First-principles data

When CuMnSeTe (Fmm2) is calculated with DFT (PBE) (remark: not the ground state; doubtful), the density of states within about 0.4 eV of the Fermi level is 0.692 states/eV per atom. When Hg2ZnS2Se (Cm) is calculated with Stillinger-Weber (force field), the shear modulus (Hill average) is 23.49 GPa, the Young's modulus (Hill average) is 63.00 GPa, the Poisson's ratio (Hill average) is 0.341, the longitudinal speed of sound in a polycrystal is 3.738 km/s, the transverse speed of sound in a polycrystal is 1.837 km/s and the elastic Debye temperature is 212.2 K.